Relaxed structures from a DFT study of SiH3N(CH3)2 adsorbed on Ni-terminated δ-Ni2Si(100) (axes b < a < c) precovered with 13.4 Si per nm²

They can include metastable forms and reference structures, such as a clean host or a free molecule. Learned potentials proposed many of the starting structures, and made any amorphous part.

A slab (C2H9NNi48Si39), relaxed in rev-vdW-DF2 with the first 32 atoms held:
99
Lattice="10.2355 0 0 -0.551 10.2207 0 0 0 25" pbc="T T F"
Ni 0.311 1.679 6
Ni 7.85 4.234 6
Ni 5.154 6.789 6
Ni 2.457 9.344 6
Ni 4.737 0.949 6.646
Ni 2.041 3.504 6.646
Ni 9.58 6.059 6.646
Ni 6.883 8.614 6.646
Si 9.008 0.055 6.872
Si 6.311 2.61 6.872
Si 3.615 5.165 6.872
Si 0.918 7.72 6.872
Si 2.542 1.332 7.232
Si -0.155 3.887 7.232
Si 7.384 6.443 7.232
Si 4.687 8.998 7.232
Ni 8.507 2.226 7.459
Ni 5.81 4.782 7.459
Ni 3.114 7.337 7.459
Ni 0.417 9.892 7.459
Ni 6.777 0.401 8.104
Ni 4.081 2.956 8.104
Ni 1.384 5.511 8.104
Ni 8.923 8.067 8.104
Ni 0.762 2.154 8.508
Ni 8.3 4.709 8.508
Ni 5.604 7.264 8.508
Ni 2.907 9.819 8.508
Ni 9.268 0.329 9.154
Ni 6.571 2.884 9.154
Ni 3.874 5.439 9.154
Ni 1.178 7.994 9.154
Si 4.996 1.229 9.316
Si 2.31 3.781 9.323
Si 9.847 6.334 9.316
Si 7.142 8.884 9.276
Si 8.767 2.51 9.72
Si 6.075 5.064 9.67
Si 3.378 7.598 9.745
Si 0.675 10.185 9.689
Ni 2.814 1.62 9.924
Ni 0.107 4.158 9.92
Ni 7.649 6.709 9.924
Ni 4.943 9.272 9.903
Ni 7.254 0.881 10.6
Ni 1.864 5.961 10.605
Ni 9.391 8.59 10.631
Ni 4.586 3.516 10.707
Ni 2.38 9.341 11.029
Ni 0.254 1.618 11.091
Ni 7.715 4.173 11.13
Ni 5.106 6.622 11.137
Ni 6.864 8.568 11.537
Ni 4.685 0.919 11.595
Ni 2.095 3.44 11.611
Ni 9.523 6.014 11.593
Si 6.254 2.521 11.937
Si 0.832 7.667 11.911
Si 8.4 10.215 11.992
Si 3.562 5.091 12.113
Si 4.655 8.935 12.141
Si 2.477 1.253 12.157
Si -0.116 3.822 12.158
Si 7.29 6.375 12.154
Ni 3.041 7.383 12.412
Ni 8.527 2.224 12.573
Ni 0.393 9.865 12.649
Ni 5.736 4.732 12.946
Ni 6.709 0.33 13.032
Ni 1.36 5.444 13.059
Ni 8.794 7.991 13.189
Ni 3.962 2.702 13.351
Si 7.904 4.252 13.607
Si 4.902 6.718 13.793
Si 0.041 1.495 14.002
Si 6.669 8.389 13.985
Si 2.182 9.088 13.999
Si 4.533 0.566 14.086
Si 1.787 3.293 14.082
Si 9.527 6 14.07
Si 7.735 1.718 14.719
Si 5.804 3.202 14.694
Si 2.651 6.834 14.674
Si -0.265 9.306 14.821
Si 5.903 10.084 15.445
Si 1.094 5.199 15.477
H 6.845 6.209 16.041
H 4.23 5.391 16.226
H 3.537 3.787 16.589
N 5.661 3.859 16.603
H 8.288 4.31 16.822
C 4.335 4.497 16.853
Si 7.011 5.053 16.957
H 5.012 1.956 17.305
H 6.774 2.218 17.411
C 5.794 2.695 17.535
H 4.245 4.776 17.915
H 6.767 5.449 18.377
H 5.672 3.046 18.572

A slab (C2H9NNi48Si39), relaxed in rev-vdW-DF2 with the first 32 atoms held:
99
Lattice="10.2355 0 0 -0.551 10.2207 0 0 0 25" pbc="T T F"
Ni 0.311 1.679 6
Ni 7.85 4.234 6
Ni 5.154 6.789 6
Ni 2.457 9.344 6
Ni 4.737 0.949 6.646
Ni 2.041 3.504 6.646
Ni 9.58 6.059 6.646
Ni 6.883 8.614 6.646
Si 9.008 0.055 6.872
Si 6.311 2.61 6.872
Si 3.615 5.165 6.872
Si 0.918 7.72 6.872
Si 2.542 1.332 7.232
Si -0.155 3.887 7.232
Si 7.384 6.443 7.232
Si 4.687 8.998 7.232
Ni 8.507 2.226 7.459
Ni 5.81 4.782 7.459
Ni 3.114 7.337 7.459
Ni 0.417 9.892 7.459
Ni 6.777 0.401 8.104
Ni 4.081 2.956 8.104
Ni 1.384 5.511 8.104
Ni 8.923 8.067 8.104
Ni 0.762 2.154 8.508
Ni 8.3 4.709 8.508
Ni 5.604 7.264 8.508
Ni 2.907 9.819 8.508
Ni 9.268 0.329 9.154
Ni 6.571 2.884 9.154
Ni 3.874 5.439 9.154
Ni 1.178 7.994 9.154
Si 5.005 1.223 9.316
Si 2.299 3.774 9.276
Si 9.838 6.339 9.316
Si 7.152 8.891 9.323
Si 8.771 2.487 9.745
Si 6.068 5.075 9.689
Si 3.373 7.62 9.72
Si 0.682 10.174 9.67
Ni 2.806 1.598 9.924
Ni 0.101 4.162 9.903
Ni 7.656 6.73 9.924
Ni 4.95 9.268 9.92
Ni 7.258 0.851 10.606
Ni 4.548 3.479 10.631
Ni 1.86 5.991 10.6
Ni 9.428 8.627 10.707
Ni 7.773 4.231 11.029
Ni 0.264 1.511 11.137
Ni 5.096 6.729 11.091
Ni 2.322 9.283 11.13
Ni 2.021 3.458 11.537
Ni 4.681 0.904 11.594
Ni 9.527 6.03 11.595
Ni 6.937 8.55 11.611
Si 6.225 2.556 11.911
Si 0.861 7.632 11.938
Si 3.558 5.105 11.992
Si -0.187 3.824 12.141
Si 8.405 10.201 12.113
Si 2.448 1.264 12.155
Si 7.319 6.363 12.157
Si 4.726 8.932 12.158
Ni 8.434 2.273 12.413
Ni 5.786 4.754 12.648
Ni 3.134 7.334 12.573
Ni 0.343 9.842 12.947
Ni 1.315 5.44 13.032
Ni 6.754 0.333 13.059
Ni 3.952 2.88 13.19
Ni 8.804 7.813 13.351
Si 2.51 9.361 13.608
Si 0.059 1.608 13.794
Si 1.827 3.279 13.985
Si 7.574 3.978 13.999
Si 4.883 6.604 14.001
Si 4.685 0.889 14.07
Si 9.375 5.677 14.086
Si 6.629 8.403 14.082
Si 8.044 1.724 14.675
Si 2.341 6.828 14.719
Si 0.409 8.311 14.695
Si 5.128 4.197 14.821
Si 1.06 4.974 15.445
Si 6.487 0.088 15.477
H 2 1.097 16.035
H 9.617 0.274 16.227
H 8.378 8.89 16.596
N 0.266 8.967 16.603
H 2.892 9.421 16.822
C 9.175 9.602 16.856
Si 1.615 10.164 16.955
H -0.378 7.064 17.308
H 1.383 7.329 17.41
C 0.403 7.804 17.536
H 9.087 9.884 17.917
H 1.92 0.344 18.373
H 0.284 8.155 18.573

A slab (C2H9NNi48Si39), relaxed in rev-vdW-DF2 with the first 32 atoms held:
99
Lattice="10.2355 0 0 -0.551 10.2207 0 0 0 25" pbc="T T F"
Ni 0.311 1.679 6
Ni 7.85 4.234 6
Ni 5.154 6.789 6
Ni 2.457 9.344 6
Ni 4.737 0.949 6.646
Ni 2.041 3.504 6.646
Ni 9.58 6.059 6.646
Ni 6.883 8.614 6.646
Si 9.008 0.055 6.872
Si 6.311 2.61 6.872
Si 3.615 5.165 6.872
Si 0.918 7.72 6.872
Si 2.542 1.332 7.232
Si -0.155 3.887 7.232
Si 7.384 6.443 7.232
Si 4.687 8.998 7.232
Ni 8.507 2.226 7.459
Ni 5.81 4.782 7.459
Ni 3.114 7.337 7.459
Ni 0.417 9.892 7.459
Ni 6.777 0.401 8.104
Ni 4.081 2.956 8.104
Ni 1.384 5.511 8.104
Ni 8.923 8.067 8.104
Ni 0.762 2.154 8.508
Ni 8.3 4.709 8.508
Ni 5.604 7.264 8.508
Ni 2.907 9.819 8.508
Ni 9.268 0.329 9.154
Ni 6.571 2.884 9.154
Ni 3.874 5.439 9.154
Ni 1.178 7.994 9.154
Si 4.997 1.227 9.312
Si 2.309 3.781 9.322
Si 9.847 6.334 9.321
Si 7.142 8.884 9.279
Si 8.766 2.511 9.719
Si 6.076 5.063 9.67
Si 3.378 7.597 9.747
Si 0.674 10.187 9.688
Ni 2.815 1.621 9.921
Ni 0.106 4.158 9.921
Ni 7.649 6.708 9.927
Ni 4.945 9.271 9.903
Ni 7.256 0.882 10.6
Ni 1.859 5.958 10.602
Ni 9.39 8.591 10.631
Ni 4.587 3.516 10.709
Ni 2.379 9.347 11.021
Ni 0.252 1.62 11.092
Ni 7.716 4.174 11.134
Ni 5.111 6.62 11.138
Ni 6.868 8.568 11.541
Ni 4.689 0.918 11.59
Ni 2.093 3.439 11.61
Ni 9.523 6.014 11.602
Si 6.257 2.521 11.937
Si 0.829 7.668 11.909
Si 8.402 10.216 11.996
Si 3.561 5.091 12.109
Si 4.658 8.935 12.139
Si 2.478 1.252 12.152
Si -0.117 3.824 12.161
Si 7.295 6.376 12.159
Ni 3.035 7.385 12.389
Ni 8.528 2.228 12.579
Ni 0.395 9.864 12.644
Ni 6.717 0.323 13.031
Ni 5.741 4.736 12.951
Ni 1.359 5.443 13.061
Ni 8.799 7.989 13.201
Ni 3.966 2.706 13.336
Si 7.904 4.257 13.624
Si 4.903 6.737 13.761
Si 0.052 1.497 13.997
Si 6.676 8.394 14.002
Si 2.181 9.086 13.998
Si 4.534 0.564 14.067
Si 1.804 3.295 14.082
Si 9.535 5.998 14.094
Si 7.729 1.721 14.713
Si 5.789 3.196 14.688
Si 2.667 6.83 14.658
Si -0.257 9.317 14.823
Si 1.129 5.192 15.485
Si 5.892 10.1 15.452
H 4.067 5.186 16.276
H 5.724 5.852 16.373
N 5.579 3.737 16.625
H 8.15 4.531 16.719
H 3.651 2.848 16.773
C 5.029 5.114 16.799
H 5.011 1.742 17.145
C 4.632 2.766 17.265
Si 7.208 3.674 17.48
H 7.624 2.262 17.643
H 4.875 5.326 17.869
H 4.527 3.007 18.336
H 6.895 4.276 18.813

A slab (C2H9NNi48Si39), relaxed in rev-vdW-DF2 with the first 32 atoms held:
99
Lattice="10.2355 0 0 -0.551 10.2207 0 0 0 25" pbc="T T F"
Ni 0.311 1.679 6
Ni 7.85 4.234 6
Ni 5.154 6.789 6
Ni 2.457 9.344 6
Ni 4.737 0.949 6.646
Ni 2.041 3.504 6.646
Ni 9.58 6.059 6.646
Ni 6.883 8.614 6.646
Si 9.008 0.055 6.872
Si 6.311 2.61 6.872
Si 3.615 5.165 6.872
Si 0.918 7.72 6.872
Si 2.542 1.332 7.232
Si -0.155 3.887 7.232
Si 7.384 6.443 7.232
Si 4.687 8.998 7.232
Ni 8.507 2.226 7.459
Ni 5.81 4.782 7.459
Ni 3.114 7.337 7.459
Ni 0.417 9.892 7.459
Ni 6.777 0.401 8.104
Ni 4.081 2.956 8.104
Ni 1.384 5.511 8.104
Ni 8.923 8.067 8.104
Ni 0.762 2.154 8.508
Ni 8.3 4.709 8.508
Ni 5.604 7.264 8.508
Ni 2.907 9.819 8.508
Ni 9.268 0.329 9.154
Ni 6.571 2.884 9.154
Ni 3.874 5.439 9.154
Ni 1.178 7.994 9.154
Si 4.999 1.232 9.324
Si 2.306 3.777 9.316
Si 9.836 6.332 9.278
Si 7.143 8.896 9.317
Si 8.754 2.503 9.745
Si 6.079 5.061 9.671
Si 3.381 7.612 9.72
Si 0.695 10.167 9.687
Ni 2.814 1.62 9.925
Ni 0.104 4.157 9.905
Ni 7.638 6.722 9.923
Ni 4.944 9.274 9.92
Ni 7.203 0.903 10.608
Ni 1.836 6.012 10.599
Ni 9.421 8.564 10.633
Ni 4.612 3.49 10.707
Ni 0.312 1.6 11.031
Ni 7.693 4.177 11.134
Ni 5.102 6.655 11.123
Ni 2.398 9.291 11.087
Ni 9.539 6.038 11.541
Ni 4.67 1.002 11.614
Ni 2.015 3.451 11.594
Ni 6.842 8.557 11.596
Si 3.532 5.105 11.934
Si 8.41 10.185 11.919
Si 0.861 7.664 11.991
Si 6.243 2.553 12.106
Si 10.024 3.85 12.144
Si 2.467 1.268 12.161
Si 7.326 6.348 12.152
Si 4.619 9.038 12.158
Ni 8.559 2.154 12.416
Ni 3.108 7.36 12.559
Ni 0.394 9.868 12.656
Ni 5.772 4.71 12.93
Ni 1.324 5.44 13.036
Ni 6.709 0.374 13.065
Ni 8.851 7.937 13.194
Ni 3.833 2.838 13.357
Si 5.166 6.851 13.591
Si 7.798 3.976 13.778
Si 0.067 1.394 14.005
Si 9.373 5.836 13.989
Si 2.292 9.06 14.011
Si 4.537 0.69 14.082
Si 1.67 3.28 14.091
Si 6.822 8.557 14.079
Si 8.024 1.746 14.687
Si 4.268 4.72 14.697
Si 2.649 6.551 14.715
Si -0.129 9.182 14.826
Si 0.878 5.159 15.448
Si 6.472 0.097 15.481
H 7.029 5.185 15.994
H 6.175 2.895 16.213
H 5.997 6.568 16.476
N 5.044 4.656 16.571
C 6.258 5.524 16.701
H 4.51 2.601 16.789
C 5.395 3.24 16.905
H 3.535 6.664 17.572
H 2.644 4.333 17.725
H 6.659 5.453 17.726
Si 3.82 5.229 17.812
H 5.778 3.176 17.937
H 4.545 5.04 19.104

A slab (Ni48Si38), relaxed in rev-vdW-DF2 with the first 32 atoms held:
86
Lattice="10.2355 0 0 -0.551 10.2207 0 0 0 25" pbc="T T F"
Ni 0.311 1.679 6
Ni 7.85 4.234 6
Ni 5.154 6.789 6
Ni 2.457 9.344 6
Ni 4.737 0.949 6.646
Ni 2.041 3.504 6.646
Ni 9.58 6.059 6.646
Ni 6.883 8.614 6.646
Si 9.008 0.055 6.872
Si 6.311 2.61 6.872
Si 3.615 5.165 6.872
Si 0.918 7.72 6.872
Si 2.542 1.332 7.232
Si -0.155 3.887 7.232
Si 7.384 6.443 7.232
Si 4.687 8.998 7.232
Ni 8.507 2.226 7.459
Ni 5.81 4.782 7.459
Ni 3.114 7.337 7.459
Ni 0.417 9.892 7.459
Ni 6.777 0.401 8.104
Ni 4.081 2.956 8.104
Ni 1.384 5.511 8.104
Ni 8.923 8.067 8.104
Ni 0.762 2.154 8.508
Ni 8.3 4.709 8.508
Ni 5.604 7.264 8.508
Ni 2.907 9.819 8.508
Ni 9.268 0.329 9.154
Ni 6.571 2.884 9.154
Ni 3.874 5.439 9.154
Ni 1.178 7.994 9.154
Si 5 1.223 9.3
Si 2.301 3.781 9.3
Si 9.843 6.334 9.3
Si 7.143 8.892 9.3
Si 8.765 2.499 9.735
Si 6.077 5.063 9.688
Si 3.372 7.609 9.735
Si 0.684 10.174 9.688
Ni 2.809 1.615 9.906
Ni 0.101 4.158 9.922
Ni 7.652 6.725 9.906
Ni 4.943 9.268 9.922
Ni 7.236 0.884 10.605
Ni 1.842 5.995 10.605
Ni 4.576 3.479 10.657
Ni 9.418 8.589 10.658
Ni 0.277 1.581 11.089
Ni 7.754 4.195 11.088
Ni 5.12 6.692 11.088
Ni 2.361 9.305 11.089
Ni 4.695 0.937 11.569
Ni 2.031 3.461 11.569
Ni 9.537 6.048 11.568
Ni 6.873 8.571 11.569
Si 6.244 2.553 12.005
Si 3.561 5.094 12.005
Si 0.85 7.663 12.006
Si 8.404 10.204 12.006
Si 2.476 1.263 12.129
Si 7.318 6.372 12.129
Si -0.185 3.856 12.172
Si 4.658 8.967 12.173
Ni 8.505 2.224 12.464
Ni 3.111 7.334 12.463
Ni 5.785 4.755 12.724
Ni 0.392 9.866 12.726
Ni 6.727 0.347 13.049
Ni 1.333 5.458 13.048
Ni 3.936 2.803 13.234
Ni 8.776 7.912 13.234
Si 0.094 1.509 13.933
Si 7.692 4.007 13.931
Si 4.935 6.617 13.933
Si 2.298 9.118 13.932
Si 4.569 0.712 14.064
Si 1.813 3.322 14.063
Si 9.411 5.822 14.063
Si 6.655 8.432 14.063
Si 8.014 1.707 14.698
Si 2.621 6.818 14.699
Si 5.14 4.08 14.846
Si -0.251 9.186 14.847
Si 6.462 0.066 15.47
Si 1.068 5.177 15.469
